Calculated properties

Ni2Si in Pnma, Br trapped at a vacancy of Si, Br next to 10 Ni by r²SCAN -> minimum Br-Ni distance 2.36 Å, off-centre distance of bromine from the closest ideal silicon site (vacated) 0.09 Å